HSE12s gives the (110) surface of RhPt [I41/amd] (9.5 Å film) (remark: doubtful: it includes the strain energy of another functional's geometry) a surface energy γ of 2.27 J/m². r2SCAN meta-GGA gives monoclinic Ru2GaB [P21/m] an a-axis lattice constant of 2.952 angstrom, a cell length b of 5.954 angstrom and a lattice constant c of 5.574 angstrom. DFT (PBEsol) gives the neutral Ni(Mn) defect in cubic MnNi2Zn [Fm-3m] (relative to the pure elements, supercell of 32 atoms) an E_f of 0.08 eV. r2SCAN meta-GGA predicts that Au4Ag3In2 [C2/m] has an average volume per atom of 18.3 Å³/atom. r2SCAN meta-GGA predicts that the Ti(Y) defect in tetragonal BaYF5 [P4/mmm] (1/4 substitution) has a net spin magnetic moment per cell of 1 μB and a largest local spin magnetic moment μ_spin of 0.925 μB. SevenNet-l3i5 (machine-learned potential) gives the As(Pd) defect in tetragonal TaPd [P4/nmm] (1/16 substitution) an energy of substitution of 0.49 eV. HSE06 hybrid DFT predicts that the neutral V(Ag) defect (site 3 of 4) in triclinic Ag4Al3 [P1] (Al-rich limit, 28-atom supercell) (remark: doubtful: it includes the strain energy of another functional's geometry) has an E_f of 0.55 eV. TM predicts that the In(Ga) defect in hexagonal Ba4SrGaAl5 [P-6m2] (1/4 substitution) (remark: doubtful: it includes the strain energy of another functional's geometry) has an energy of substitution of -0.35 eV. HISS predicts that the (010) surface of CdZn3Se2Te2 [Cm] (6.3 Å film) has a calculated Eg (direct) of 3.122 eV. r2SCAN meta-GGA predicts that the Mo(Ti) defect in half-Heusler TiPtGe (1/8 substitution) has a net spin magnetic moment per cell of 2 μB and a largest local spin magnetic moment μ_spin of 1.379 μB. r2SCAN meta-GGA gives the Ga(Hg) defect (next to 2 Se and 2 Te) in orthorhombic MgHg3Se2Te2 [Pmm2] (1/12 substitution) an a-axis lattice constant of 4.476 angstrom, a cell length b of 4.532 angstrom, a lattice constant c of 12.47 angstrom, a ⟨d⟩ from the doped site to its 4 NNs of 2.577 angstrom and a volume change per atom of -0.409 %. DFT (PBEsol) gives the neutral Al(As) defect (site 1 of 4) in triclinic InAl5P2As4 [P1] (supercell of 24 atoms) (remark: doubtful: the moment doesn't fit the electron count, so bands are partly filled on this k-mesh) a net spin magnetic moment per cell of 0.666 μB and a largest local spin magnetic moment μ_spin of 0.109 μB.